Computed values

Calculations on the point defect Ga_Si in low cristobalite (SiO2) (1/8 substitution) with DFT-r2SCAN (remark: doubtful: it includes the strain energy of another functional's geometry) yield a substitutional energy of 6.20 eV.
Calculations on the point defect As_C (5-fold site) in rhombohedral Al4C3 (R-3m) (+1.5% (0001) epitaxial strain, dopant fraction 1/12) with AM05 (remark: doubtful: it includes the strain energy of another functional's geometry) yield a substitutional energy of 2.53 eV.
Calculations on the point defect As_Se (site 4 of 5) in Zr2Sn2S3Se5 (P1) (1/10 substitution) with vdW-DF (remark: doubtful: it includes the strain energy of another functional's geometry) yield a substitutional energy of 1.53 eV.
Calculations on the point defect Nb_W (site 1 of 2) in TaW2Mo2C5 (P3m1) (1/8 substitution) with DFT-PBEsol yield a substitutional energy of 0.18 eV.
With LAK, we obtain for the point defect Br_Se in Cd2HgSeTe2 (P3m1) (1/4 substitution) (remark: doubtful: it includes the strain energy of another functional's geometry) a substitutional energy of 0.16 eV.
With SevenNet-0 (machine-learned potential), we obtain for the point defect I_Br in CaCl2-type CaBr2 (1/16 substitution) a substitutional energy of 0.69 eV.
Calculations on the point defect Al_Ga (6-fold site) in InGaSb2 (Cm) (1/8 substitution) with DFT (LDA) (remark: doubtful: it includes the strain energy of another functional's geometry) yield a substitutional energy of 0.02 eV.
With DFT-PBEsol, we obtain for the point defect Mo_Ti in TiTaSi4 (C2) (1/5 substitution) a substitutional energy of 1.42 eV.